Calculated properties

| Compound | Case | Theory | Remark | IR intensity per cell summed over both in-plane directions [km/mol] |
|---|---|---|---|---|
| α-cristobalite SiO2(101) with 4.9 single silanols per nm² | band of the umbrella of CH3 bonded to N (mixed with the antisymmetric deformation of CH3 bonded to N; 6 modes per cell) at the reacting site after the step La-O-H* + Hf(NMe2)4 → La-O-Hf(NMe2)3* + HNMe2 (earlier: LaCp3 binds at O-H and loses Cp as CpH, then H2O replaces the grafted group's Cp with OH, releasing CpH (twice)), 1.6 nm² cell | DFT (PBEsol) | not checked against measurements; another conformer than in r2SCAN+rVV10; other bonds also changed, which the equation doesn't show; the product may have lower forms; rough, from few k-points | 22 |